First-principles data

With r²SCAN+rVV10 with HSE06 band edges, we obtain for a Sb vacancy (VSb) in AlSb (F-43m) (remark: further charges may be stable) a (−2/−3) charge transition level above the VBM of 1.02 eV and a (−2/−3) charge transition level below the CBM of 0.74 eV. With r²SCAN with HSE06 band edges, we obtain for substitutional Mg on the Ga site (MgGa) in SrGa2O4 (P2_1/c) (site multiplicity 4, Wyckoff letter e, coordinates 0.3 0.59 0.89) (remark: further charges may be stable) a (0/−1) charge transition level above the VBM of 1.47 eV and a (0/−1) charge transition level below the CBM of 3.46 eV. With r²SCAN+rVV10 with HSE06 band edges, we obtain for O on As's site in monoclinic SiAs (C2/m) (site 4i at 0.33 0 0.33) a (+1/−1) charge transition level above the VBM of 0.31 eV and a (+1/−1) charge transition level below the CBM of 1.22 eV. With HSE06, we obtain for substitutional N on the Se site (NSe) in zinc-blende MgSe (F-43m) (remark: further charges may be stable) a (0/−1) charge transition level above the VBM of 0.74 eV and a (0/−1) charge transition level below the CBM of 2.93 eV.